Calculations on a 4-atom In cluster on monolayer 1T-HfS2 (lowest form found, unreacted with the surface) with HSE06+D3(BJ)//r2SCAN+rVV10 (remark: the same calculation in r2SCAN+rVV10 missed its lab check; a larger cell may hold a lower, longer shape; the program warned about an electronic state) yield a binding energy per atom against isolated adatoms (positive if bound) of -0.17 eV, a binding energy per atom against free atoms (positive if bound) of 2.12 eV and an energy to split into adsorbed clusters of 2 and 2 atoms of -0.27 eV. With RPBE//rev-vdW-DF2, we obtain for the reaction Sc(Me-amd)3* → Sc(CH3NC(CH3)NCH2)(Me-amd)2* + H* on Al/Sc-terminated Al3Sc(111) precovered with 3.4 C2H5 per nm² (2.03 nm² cell, Me-amd: N,N'-dimethylacetamidinate) (remark: the reactant is unbound in this method, so this means little) an activation barrier from the adsorbed reactant of 1.19 eV. Calculations on an ordered monolayer of the alkyne C6H10 (R-C≡CH → RCC* + ½ H2, R = butyl) on bare Au(111) (5.49 molecules per nm², 2 per cell) with rev-vdW-DF2 (remark: without the herringbone reconstruction) yield a number of gauche bonds in the tails of 0 per cell, a mean number of bonds to the surface of 3 per molecule and a mean bond length from the molecule's C to the surface's Au of 2.29 Å. With DFT-PBEsol, we obtain for Ar_i migration in θ-Al2O3 (path: the lowest for long-range travel along one line, charge 0) (remark: not checked against measurements) a migration barrier of 0.31 eV, a migration volume (positive if pressure raises the barrier) of 0.0 Å³, a slope of the migration barrier with tensile biaxial strain in the (001) plane of -10 meV/% and a slope of the migration barrier with tensile strain under uniaxial stress along [100] of 24 meV/%. With hybrid DFT (HSE06), we obtain for Ni on Si's site near the interface of pseudomorphic Si0.75Ge0.25 on Si(001) (1.9 Å into the Si from interface 1, at a site bonded to 4 Si) (remark: one site in one model; one charge is only metastable) a vertical level above valence band of Si0.75Ge0.25 (charge +2 to +1) of -0.22 eV, a relaxation energy after the vertical transition (charge +2 to +1) of 0.11 eV and a mass-weighted displacement ΔQ between the charge states (+2/+1) of 2.1 amu^½ Å. With HISS + one-dimensional multiphonon theory with HSE06 coupling, we obtain for the V_Ga–Al_Zn pair in indium gallium zinc oxide (InGaZnO4) (No. 10) (with its cations ordered, net spin 1 μB at charge -1 and 0 μB at charge -2) (remark: one charge is never the lowest (negative U); the same atoms are lower as another defect; such values missed their lab check badly, and real capture can be far faster) a direct multiphonon capture cross-section at 300 K (electron capture at charge -1) of 6.5e-18 cm². With LAK on r2SCAN geometries, we obtain for an In atom (neighbours O at 2.09, 2.20, 2.24, 2.27 and 2.31 Å; nearest metal Zn at 2.96 Å; 1.83 Å from the defect) at an O vacancy with one H 2.1 Å away (charge 0; as H on metal; the missing O was bonded to 2 In, 1 Ga and 1 Zn; the metals nearest to the vacant site are In at 1.7 Å, In at 1.8 Å, Ga at 2.5 Å, Zn at 2.6 Å and Zn at 3.2 Å) in a-InGaZnO (In:Ga:Zn = 2:1:3) (remark: not checked against measurements; a learned potential made the glass; the isotropic part lacks core polarization; this form is never the stable one in HSE06) an isotropic ¹¹⁵In hyperfine coupling of 1386 MHz, a principal ¹¹⁵In hyperfine value (smallest in size) of 1317 MHz, a principal ¹¹⁵In hyperfine value (middle in size) of 1321 MHz and a principal ¹¹⁵In hyperfine value (largest in size) of 1519 MHz. Calculations on an O atom (neighbours Zn at 1.94 Å (which has 4 O), In at 2.05 Å (3 O), In at 2.14 Å (5 O); 4.84 Å from the defect) at an O vacancy holding one H (charge 0; as H on metal; the missing O was bonded to 2 In and 2 Zn; nearest metals Zn at 1.8 Å, Zn at 2.1 Å, In at 2.5 Å, In at 2.8 Å and In at 3.1 Å) in a-InZnO (In:Zn = 2:1) with DFT (r2SCAN) (remark: a learned potential made the glass; it may ionize in a larger cell; this form is never the stable one in HSE06) yield a net s spin on the atom (in its PAW sphere) of 0.007 electrons and a net p spin on the atom (in its PAW sphere) of 0.058 electrons. Calculations on Si3H8(a) → SiH3SiH2SiH2(a) + H(a) on Si-terminated t-MoSi2(112) predosed to a coverage of 5.6 I atoms/nm² (1.24 nm² cell) with optB88-vdW//rev-vdW-DF2 (remark: not checked against measurements; the surface itself rearranges; the layer rearranges into a higher form than its reference, and a lower one may exist; the search may have missed a lower arrangement of the layer) yield a reaction energy (each species adsorbed separately) of 0.10 eV. With DD-r2SCAN, we obtain for the H_i–Ga_As pair in gallium arsenide (GaAs) (in its lowest form at each charge) a lowest principal value of the elastic dipole (positive if it expands the crystal) (charge -1, Fermi level at the valence band top) of 4.4 eV, a middle principal value of the elastic dipole (positive if it expands the crystal) (charge -1, Fermi level at the valence band top) of 5.5 eV and a highest principal value of the elastic dipole (positive if it expands the crystal) (charge -1, Fermi level at the valence band top) of 5.6 eV. With rev-vdW-DF2, we obtain for the reaction Ir(EtCp)(chd)* → Ir(cyclo[CH2CHCHCHCHCH])(EtCp)* + H* on Ir(100) (chd: 1,3-cyclohexadiene) (remark: this method missed its lab check) an energy of the transition state relative to the gas-phase reactant of -0.90 eV. With r2SCAN ΔSCF on r2SCAN+rVV10 geometries, we obtain for an N atom (bonded to 2 C and Hf; one of 2 alike) of intact adsorbed Hf(NMe2)4 on surface-hydroxylated m-ZrO2(-111) (4.5 OH_br/nm²) (coverage 0.75 per nm²) (remark: its lab check passed, but had no case like this; a bond of the surface opens) a core-level N 1s binding energy (from the vacuum level of the adsorbate-free surface, calibrated to one measured line) of 402.19 eV. With r2SCAN with HSE06 band edges, we obtain for Nb on Zn's site in zinc-blende ZnS (F-43m) (in the growth that favours it most, with chemical potentials relative to the elements of -0.54 eV for Nb and -0.09 eV for Zn) (remark: an unsure finite-size correction; not checked against measurements) a formation energy with Fermi level at valence band top (charge +3) of -1.02 eV. Calculations on the reaction Si-N + HBr → Si-Br + H-N of one molecule with one Si-N bond in amorphous Hf2Si2O5N2 (at one 1.69 Å bond picked for a low transition state, with the attacked Si bonded to 3 O and 1 N, and the leaving N to 1 Si and 3 Hf at angles of 95°, 97° and 138° to the bond, in the product) with r2SCAN+rVV10 (remark: a learned potential made the glass; the molecule splits at another bond first; the attacked bond doesn't fully break) yield a Bader charge of the attacked Si of 3.12 e, a Bader charge of the leaving N of -1.82 e, a Bader charge of the molecule's Br of -0.69 e and a Bader charge of the transferred H of 0.43 e. With DFT (r2SCAN), we obtain for Hf diffusing along the Σ11 (113)[1-10] STGB of fcc Cu (remark: this method missed its lab check) an energy of the substitutional Hf above the most stable state of Hf there of 0.00 eV and an energy of the pair of substitutional Hf and a vacancy on Cu sites above the most stable state of Hf there of 0.17 eV. With transition-state theory on PBEsol with r2SCAN+rVV10's prefactor, we obtain for a single Co adatom at a close-packed step of Ag(100) (remark: the same calculation in r2SCAN+rVV10 missed its lab check on barriers) a rate per path of hopping on the terrace (25 °C) of 0.20 s⁻¹, a rate per path of hopping on the terrace (100 °C) of 91 s⁻¹, a rate per path of hopping on the terrace (250 °C) of 99000 s⁻¹ and a rate per path of hopping on the terrace (400 °C) of 4.8e+06 s⁻¹.